DFT results

Task: estimate the HISS+SOC result for Ba$_{2}$HfRh$_{2}$Sb$_{4}$Ti (space group C222, #21).
Answer: density of states within about 0.2 eV of the Fermi level 0.342 states/eV per atom

Task: estimate the BEEF-vdW result for Ti$_{3}$Sb (titanium antimonide) (space group Pm-3m, #221).
Answer: density of states within about 0.2 eV of the Fermi level 1.534 states/eV per atom, mean Fermi velocity 2.104 10⁵ m/s, Drude plasma energy (mean over directions) 3.722 eV and resistivity times mean free path, ρλ (mean over directions) 9.808 10⁻¹⁶ Ω m²